Computed values

Compound & Space group & System & Functional & Result \\
\hline
MoWO5 & I4mm & on the lattice of SnWO5 & PBE & mean nearest-neighbor separation 1.908 Å; average nearest-neighbor distance at the 5-coordinate Mo site 1.944 Å \\
rock-salt niobium nitride & - & on the lattice of HfN & PBE & mean nearest-neighbor separation 2.267 Å; average nearest-neighbor distance at the 6-coordinate Nb site 2.267 Å \\
SbI$_3$ (antimony triiodide) & - & freestanding sheet, +0.8% biaxial strain in its plane & r2SCAN & mean nearest-neighbor separation 3.044 Å; separation of the outermost nuclei along the surface normal 3.535 Å; shortest Sb–neighbor distance in the first coordination shell 3.044 Å; d$_{max}$ from Sb to its first coordination shell 3.044 Å \\
WReS4 & P-6m2 & on the lattice of WReSe4 & rev-vdW-DF2 & mean nearest-neighbor separation 2.425 Å; average nearest-neighbor distance at the 3-coordinate S site 2.425 Å \\
monoclinic Ga$_4$P$_2$AsSb & Cm, #8 & on the lattice of In4P2AsSb & PBE & mean nearest-neighbor separation 2.603 Å; average nearest-neighbor distance at the 4-coordinate Ga site 2.681 Å \\
trigonal GeSi$_3$C$_3$Sn & P3m1, #156 & +1.6% uniaxial strain along [11-20], other dimensions held & PBE & mean nearest-neighbor separation 1.972 Å; shortest Sn–neighbor distance in the first coordination shell 2.141 Å; d$_{max}$ from Sn to its first coordination shell 2.146 Å \\
trigonal Sn$_2$Zn$_2$S$_3$Se & P3m1, #156 & on the lattice of Hg2Zn2S3Se & PBEsol & mean nearest-neighbor separation 2.402 Å; average nearest-neighbor distance at the 4-coordinate Sn site 2.698 Å \\
monoclinic CrFeCl$_4$ & Cm, #8 & +2.4% biaxial strain in the (001) plane, other dimensions held & rev-vdW-DF2 & mean nearest-neighbor separation 2.435 Å; shortest Fe–neighbor distance in the first coordination shell 2.472 Å; d$_{max}$ from Fe to its first coordination shell 2.533 Å \\
Al2SnWO8 & Cm & +2.25% shear strain between [100] and [010] & PBE & mean nearest-neighbor separation 1.852 Å; shortest O–neighbor distance in the first coordination shell 1.721 Å; d$_{max}$ from O to its first coordination shell 2.149 Å \\
tetragonal PbTiO3 & P4mm & on the lattice of BaTiO3 & PBE & mean nearest-neighbor separation 2.020 Å; average nearest-neighbor distance at the 12-coordinate Pb site 2.918 Å \\
orthorhombic ordered Zr$_{0.5}$Ti$_{0.5}$O$_2$ & Cmmm, #65 & +0.75% shear strain between [100] and [001] & PBE & mean nearest-neighbor separation 2.004 Å; shortest O–neighbor distance in the first coordination shell 1.976 Å; d$_{max}$ from O to its first coordination shell 2.129 Å \\
orthorhombic strontium hydride & - & -3.6% biaxial strain in the (001) plane, other dimensions held & PBE & mean nearest-neighbor separation 2.441 Å; shortest H–neighbor distance in the first coordination shell 2.377 Å; d$_{max}$ from H to its first coordination shell 2.980 Å \\
rhombohedral NaPO$_3$ (sodium metaphosphate) & R3m, #160 & on the lattice of AgPO3 & rev-vdW-DF2 & mean nearest-neighbor separation 1.657 Å; average nearest-neighbor distance at the 3-coordinate Na site 2.325 Å \\
Co2Cu3Al5 & P4/mmm & on the lattice of Pt2Cu3Al5 & PBE & mean nearest-neighbor separation 2.611 Å; average nearest-neighbor distance at the 14-coordinate Co site 2.787 Å \\
SnSi5C6 & P3m1 & +3% uniaxial strain along [11-20], other dimensions held & LDA & mean nearest-neighbor separation 1.898 Å; shortest Si–neighbor distance in the first coordination shell 1.851 Å; d$_{max}$ from Si to its first coordination shell 1.951 Å \\
orthorhombic CaCdZn$_2$O$_4$ & Amm2, #38 & +3% biaxial strain in the (010) plane, other dimensions held & PBEsol & mean nearest-neighbor separation 2.064 Å; shortest Zn–neighbor distance in the first coordination shell 2.002 Å; d$_{max}$ from Zn to its first coordination shell 2.050 Å \\
Fe2RhCo & P4/mmm & +1.12% shear strain between [100] and [001] & PBEsol & mean nearest-neighbor separation 2.466 Å; shortest Rh–neighbor distance in the first coordination shell 2.556 Å; d$_{max}$ from Rh to its first coordination shell 2.907 Å \\
GaTe (gallium telluride) & - & freestanding sheet, on the lattice of GaSe & PBEsol & mean nearest-neighbor separation 2.496 Å; separation of the outermost nuclei along the surface normal 5.247 Å; average nearest-neighbor distance at the 3-coordinate Te site 2.585 Å \\
monoclinic Pt$_3$Ni$_3$GeSi$_5$ & Pm, #6 & +2.4% shear strain between [010] and [001] & PBEsol & mean nearest-neighbor separation 2.388 Å; shortest Si–neighbor distance in the first coordination shell 2.324 Å; d$_{max}$ from Si to its first coordination shell 3.063 Å \\
trigonal ordered WS$_{1.5}$Se$_{0.5}$ & P3m1, #156 & +1% biaxial strain in the (0001) plane, other dimensions held & PBE+D3(BJ) & mean nearest-neighbor separation 2.436 Å; shortest S–neighbor distance in the first coordination shell 2.413 Å; d$_{max}$ from S to its first coordination shell 2.421 Å \\
wurtzite HgS & P63mc & on the lattice of CdS & r2SCAN & mean nearest-neighbor separation 2.545 Å; average nearest-neighbor distance at the 4-coordinate Hg site 2.548 Å \\
orthorhombic ZrPdSi$_2$ & Pmn2$_1$, #31 & on the lattice of ZrNiSi2 & PBEsol & mean nearest-neighbor separation 2.482 Å; average nearest-neighbor distance at the 7-coordinate Pd site 2.496 Å \\
L21 TiCo$_2$Mn & - & +2.4% shear strain between [110] and [001] & PBE & mean nearest-neighbor separation 2.499 Å; shortest Co–neighbor distance in the first coordination shell 2.499 Å; d$_{max}$ from Co to its first coordination shell 2.557 Å \\
RuSi & P213 & on the lattice of NiSi & PBE & mean nearest-neighbor separation 2.329 Å; average nearest-neighbor distance at the 7-coordinate Ru site 2.423 Å \\